DFT results

Compound	Space group	System	Method	Result
Ru4AlSi3	P4/mmm, No. 123	spin-orbit: if heavy	DFT (r2SCAN)	ρ_ph(300 K) along the best-conducting direction (r2SCAN, SOC-corrected where applicable) 5.08 μΩ-cm; ρ_max/ρ_min over directions (r2SCAN, SOC-corrected where applicable) 1.16; electrical resistivity due to phonon scattering at 77 K in the Ziman approximation, using r2SCAN with any correction for spin-orbit interaction 0.83 μΩ-cm; r2SCAN phonon-limited temperature coefficient of resistivity α at 300 K with any correction for spin-orbit coupling 0.378 % per K; electron transport relaxation time τ_tr at 300 K (Drude model, r2SCAN, incl. any SOC correction) 27.7 fs; r2SCAN plasma energy including any spin-orbit correction 5.76 eV
KLaSn3Se5	R3m, No. 160	-	Meep, on r²SCAN with the gap of HSE06	extinction ratio of the wire-grid polariser at a wavelength of 365 nm 42.0 dB; 365 nm transmittance as a wire-grid polarizer 62 %
Ca2Pd12Cd2BN	P-4m2	-	DFT (r2SCAN)	volume per atom 15.4 Å³/atom
ReP	P-6m2, No. 187	-	DFT (r2SCAN)	magnetic moment 0.00 μB/atom